## scandium phosphate (110) deposited on rhombohedral gallium oxide (01-12)
r2SCAN+rVV10 results
work of separation: 0.727 J/m²
shortest distance across: 1.94 Å
interface dipole: 0.688 eV

## Im-3m Na(110) on P63/mcm Zr5Al3C(10-11), fit 3
r2SCAN+rVV10 results
work of separation: 1.19 J/m²
shortest distance across: 2.53 Å
contact potential: -0.815 eV